Task: estimate the r2SCAN result for Mg15RuSi16O48 (Cm).
Answer: volume per atom 8.2 Å^3/atom

Q: What does r2SCAN give for RhAs2 (P2_1/c)?
A: The enthalpy of formation is -0.57 eV atom⁻¹.

Q: What does r2SCAN give for the (210) surface of Li2PtIn (F-43m)?
A: The work function is 3.56 eV.

Q: What does r2SCAN+rVV10 give for Ho2MgTe4 (Fd-3m)?
A: The ρ is 5.99 g/cc and the E_hull (compound itself excluded from the hull) is 12 meV/atom.

Q: What does r2SCAN give for ScMg2Pt (Cmcm)?
A: The enthalpy of formation is -0.69 eV atom⁻¹.

Task: estimate the HSE06 result for Sb3S2 (C2/m).
Answer: computed smallest direct band-gap energy Eg,dir 0.83 eV

Task: estimate the HSE06 result for NaAlSe2 (I4/mcm).
Answer: computed smallest direct band-gap energy Eg,dir 3.50 eV, computed energy gap including spin-orbit interaction 3.21 eV, ρ 3.73 g/cc and E_hull (compound itself excluded from the hull) 28 meV/atom

Q: What does HSE06, as a correction to r2SCAN+rVV10 give for the (001) surface of BiInSe (Pnma)?
A: The ionization energy I from DFT-HSE06 is 5.49 eV and the E_vac − E_CBM (HSE06, most stable face) is 4.47 eV.